Computed values

* Sr<sub>3</sub>AcMn<sub>2</sub>O<sub>8</sub> [Amm2]: r²SCAN+U mean Sr Bader volume 16.2 Å3, mean Mn Bader volume 7.0 Å3, mean Ac Bader volume 20.8 Å3, mean O Bader volume 13.3 Å3
* VW5Mo4 [P4/mmm]: r²SCAN worst-axis resistivity scaling figure of merit ρ<sub>0</sub> × λ 11.0 ×10⁻¹⁶ Ω m²
* Bi<sub>7</sub>Ta<sub>3</sub>O<sub>18</sub> [P1]: r²SCAN mean Bi Bader volume 18.8 Å3, mean Ta Bader volume 9.1 Å3, mean O Bader volume 14.0 Å3
* SrPdCuSn<sub>2</sub> [I-4m2]: r²SCAN mean Sr Bader volume 20.1 Å3, mean Pd Bader volume 23.7 Å3, mean Cu Bader volume 18.2 Å3, mean Sn Bader volume 27.1 Å3
* DyCoSn<sub>2</sub> [P-1]: r²SCAN mean Bader charge on dysprosium atoms 1.56 e, mean Bader charge on cobalt atoms -0.66 e, mean Bader charge on tin atoms -0.45 e
* Sr2AuGa3 [P-6m2]: r²SCAN plasma energy ħω_p 4.23 eV, rms electron group velocity at E<sub>F</sub> 5.12 ×10⁵ m/s, ρλ 16.6 ×10⁻¹⁶ Ω m², ω<sub>p</sub>,min 2.76 eV, maximum plasma frequency 4.80 eV, ρ × λ (best axis) 13.9 ×10⁻¹⁶ Ω m²
* PtAu<sub>5</sub> [C2/m]: r²SCAN absorptive part of the interband relative permittivity at 0.5 eV 32, absorptive part of the interband relative permittivity at 0.75 eV 23, absorptive part of the interband relative permittivity at 1 eV 23, absorptive part of the interband relative permittivity at 1.25 eV 17, absorptive part of the interband relative permittivity at 1.5 eV 15, absorptive part of the interband relative permittivity at 2 eV 12
* NaPuCl6 [Fm-3m]: r²SCAN+U number of electrons in occupied 6d states per Pu atom 2.4, number of electrons in occupied 5f states per Pu atom 4.8, band center ε_5f − E<sub>VBM</sub> of occupied Pu states -1.82 eV, number of electrons in occupied 3p states per Cl atom 5.3, band center ε_3p − E<sub>VBM</sub> of occupied Cl states -1.19 eV